Task: estimate the HSE06 on r2SCAN geometries result for an In atom (bonded to 6 O; to 5 O without the defect; 3.74 Å from the defect) at interstitial H (charge -1; as H on metal; nearest metals Zn at 1.6 Å, In at 1.9 Å, Zn at 2.9 Å, In at 3.1 Å and Ga at 3.2 Å) in amorphous InGaZnO4 quenched at 270 K/ps (remark: such values missed their lab check, which had only other elements; a learned potential made the glass; usually not the lowest form at this charge).
Answer: ¹¹⁵In NMR quadrupolar coupling parameter C_Q -302 MHz

Task: estimate the optB86b-vdW on r2SCAN geometries result for Cu(Ti) in Ti2AlC in P6_3/mmc, #194 (remark: not checked against measurements).
Answer: dissolution energy of Cu with elemental bulk Cu and Ti as reference states 3.23 eV